DFT results

TiSi (Pnma), P trapped at a vacancy of Si, P next to 2 Si and 7 Ti
functional: r2SCAN+rVV10 on rescaled r2SCAN geometries
remark: not checked against measurements
interstitial P–vacancy binding energy without zero-point correction (positive = attractive): 6.49 eV
P–vacancy binding energy (relative to interstitial P, positive for attraction, with r2SCAN ZPE correction): 6.50 eV

hydroxylated α-Al$_2$O$_3$ (0001) facet with bridge-bonded OH at a surface concentration of 15.3/nm², surface O atom (bonded to H and 2 Al, and to In of the adsorbate; donating an H bond to O; level with the adsorbate-free surface's top heavy atom) beside intact adsorbed In(NMe2)3, coverage 0.73 per nm²
functional: r2SCAN ΔSCF on r2SCAN+rVV10 geometries
remark: its lab check passed, but had no case like this
binding energy E$_b$ of the oxygen 1s level with respect to the vacuum level of the surface without adsorbates (calibrated to one measured line): 536.11 eV
O 1s core-level shift with respect to the substrate line: 1.87 eV
O 1s core-level shift excluding final-state screening, relative to the same line of the substrate: 1.66 eV
O 1s core-level shift from the substrate line (final-state part only): 0.21 eV